Computed values

Compound & Space group & System & Theory & Density of states within about 0.2 eV of the Fermi level [states/eV per atom] \\
\hline
Mo2 Ta1 W1 & Fm3̄m & (110)-oriented surface, film thickness 6.7 Å & PBEsol & 1.048 \\